Crystal  Space group  Theory  Result
La2 Sc1 Te4 Y1  No. 10  r2SCAN+rVV10  ħω_p (intraband, unscreened) 4.61 eV; lowest bare plasma energy over all polarisations 4.50 eV; lowest-energy plasmon 15.06 eV; localised surface plasmon Q factor (−ε1/ε2) for 633 nm light 0.16; solar-weighted absorptance of an optically thick sample 50 %; visible light transmittance of a 10 nm film 75 %
Ba3Ag3Zn8  Immm  DFT (r2SCAN)  ħω_p (intraband, unscreened) 3.75 eV; lowest bare plasma energy over all polarisations 2.71 eV; lowest-energy plasmon 8.84 eV; localised surface plasmon Q factor (−ε1/ε2) for 633 nm light 0.43; solar-weighted absorptance of an optically thick sample 38 %; visible light transmittance of a 10 nm film 32 %
Ag1 Sc3 Zr2  No. 123  DFT (r2SCAN)  ħω_p (intraband, unscreened) 3.36 eV; lowest bare plasma energy over all polarisations 2.75 eV; lowest-energy plasmon 13.75 eV; localised surface plasmon Q factor (−ε1/ε2) for 633 nm light 0.23; solar-weighted absorptance of an optically thick sample 39 %; visible light transmittance of a 10 nm film 27 %
As1 N1 Zr3  No. 63  DFT (r2SCAN)  ħω_p (intraband, unscreened) 3.15 eV; lowest bare plasma energy over all polarisations 2.33 eV; lowest-energy plasmon 18.82 eV; localised surface plasmon Q factor (−ε1/ε2) for 633 nm light 0.07; solar-weighted absorptance of an optically thick sample 44 %; visible light transmittance of a 10 nm film 24 %
Al3 Pd12 W1  No. 123  DFT (r2SCAN)  ħω_p (intraband, unscreened) 2.90 eV; lowest bare plasma energy over all polarisations 1.84 eV; localised surface plasmon Q factor (−ε1/ε2) for 633 nm light 0.20; solar-weighted absorptance of an optically thick sample 37 %; visible light transmittance of a 10 nm film 16 %; hyperbolic bandwidth 0.00 eV
Al2 Cu1 La1  No. 63  DFT (r2SCAN)  ħω_p (intraband, unscreened) 4.34 eV; lowest bare plasma energy over all polarisations 3.05 eV; lowest-energy plasmon 12.88 eV; localised surface plasmon Q factor (−ε1/ε2) for 633 nm light 0.01; solar-weighted absorptance of an optically thick sample 43 %; visible light transmittance of a 10 nm film 28 %
Ca1 In1 Pd4 Sn2  No. 166  DFT (r2SCAN)  ħω_p (intraband, unscreened) 5.92 eV; lowest bare plasma energy over all polarisations 5.22 eV; lowest-energy plasmon 12.17 eV; localised surface plasmon Q factor (−ε1/ε2) for 633 nm light 0.39; solar-weighted absorptance of an optically thick sample 37 %; visible light transmittance of a 10 nm film 39 %
CaYSi4  I-4m2  DFT (r2SCAN)  ħω_p (intraband, unscreened) 4.66 eV; lowest bare plasma energy over all polarisations 3.05 eV; lowest-energy plasmon 15.49 eV; localised surface plasmon Q factor (−ε1/ε2) for 633 nm light 0.15; solar-weighted absorptance of an optically thick sample 41 %; visible light transmittance of a 10 nm film 26 %
C1 N1 Sn1 Ti3  No. 164  DFT (r2SCAN)  ħω_p (intraband, unscreened) 3.72 eV; lowest bare plasma energy over all polarisations 2.48 eV; lowest-energy plasmon 15.72 eV; localised surface plasmon Q factor (−ε1/ε2) for 633 nm light 0.09; solar-weighted absorptance of an optically thick sample 42 %; visible light transmittance of a 10 nm film 27 %
Ir1 P4 Si4  No. 1  DFT (r2SCAN)  ħω_p (intraband, unscreened) 3.04 eV; lowest bare plasma energy over all polarisations 2.22 eV; solar-weighted absorptance of an optically thick sample 61 %; visible light transmittance of a 10 nm film 67 %; hyperbolic bandwidth 0.00 eV; mean imaginary part of the interband dielectric function from 800 to 2500 nm 13
In1 Mg2 Pt2 Sc5  No. 127  DFT (r2SCAN)  ħω_p (intraband, unscreened) 2.84 eV; lowest bare plasma energy over all polarisations 2.10 eV; lowest-energy plasmon 12.38 eV; solar-weighted absorptance of an optically thick sample 44 %; visible light transmittance of a 10 nm film 29 %; hyperbolic bandwidth 0.00 eV
Ge2 Pd1 Rh1  No. 26  DFT (r2SCAN)  ħω_p (intraband, unscreened) 3.65 eV; lowest bare plasma energy over all polarisations 2.45 eV; lowest-energy plasmon 18.86 eV; solar-weighted absorptance of an optically thick sample 47 %; visible light transmittance of a 10 nm film 20 %; hyperbolic bandwidth 0.00 eV
Zr2RhIrGe2  Pmc21  DFT (r2SCAN)  ħω_p (intraband, unscreened) 2.94 eV; lowest bare plasma energy over all polarisations 2.55 eV; lowest-energy plasmon 19.79 eV; solar-weighted absorptance of an optically thick sample 49 %; visible light transmittance of a 10 nm film 24 %; hyperbolic bandwidth 0.00 eV
Al3 Au6 Sr2  No. 167  DFT (r2SCAN)  ħω_p (intraband, unscreened) 3.58 eV; lowest bare plasma energy over all polarisations 3.21 eV; localised surface plasmon Q factor (−ε1/ε2) for 633 nm light 0.51; solar-weighted absorptance of an optically thick sample 36 %; visible light transmittance of a 10 nm film 29 %; hyperbolic bandwidth 0.00 eV
Al8 Pt3 Y3  No. 12  DFT (r2SCAN)  ħω_p (intraband, unscreened) 3.20 eV; lowest bare plasma energy over all polarisations 2.54 eV; lowest-energy plasmon 15.69 eV; localised surface plasmon Q factor (−ε1/ε2) for 633 nm light 0.14; solar-weighted absorptance of an optically thick sample 41 %; visible light transmittance of a 10 nm film 24 %
P1 Sc1 Ti2  No. 63  DFT (r2SCAN)  ħω_p (intraband, unscreened) 2.35 eV; lowest bare plasma energy over all polarisations 2.06 eV; lowest-energy plasmon 17.72 eV; solar-weighted absorptance of an optically thick sample 48 %; visible light transmittance of a 10 nm film 32 %; hyperbolic bandwidth 0.00 eV